monoclinic HfO₂(-111) ALD starting surface with 2.3 terminal hydroxyls and 2.3 bridging hydroxyls (OH) per nm², reaction O-H* + Hf(NEtMe)4 → O-Hf(NEtMe)3* + HNEtMe (first ligand exchange), 1.31 nm² surface cell by r2SCAN+rVV10 -> Bader charge of the reacting H atom at the transition state 0.58 e, Bader charge of the reacting Hf atom at the transition state 2.53 e, Bader charge of the reacting N atom at the transition state -1.23 e